{"formula": "orthorhombic ordered Sn0.5Ge0.5Te2", "sg": "No. 36", "xc": "GGA-PBE", "average volume per atom [Å^3/atom]": 33.2}
{"formula": "WMo3S8", "sg": "P-6m2", "xc": "GFN1-xTB (tight binding)", "remark": "doubtful: it relaxed to a cell whose proportions differ from the given one's by over 8%", "average volume per atom [Å^3/atom]": 17.6}
{"formula": "orthorhombic WCrB2", "sg": "No. 38", "case": "biaxially strained by +2.4% in the (100) plane", "xc": "PET-OMat-S (machine-learned potential)", "average volume per atom [Å^3/atom]": 9.8}
{"formula": "ScAlN2", "sg": "P4/mmm", "xc": "GGA-PBEsol", "average volume per atom [Å^3/atom]": 9.9}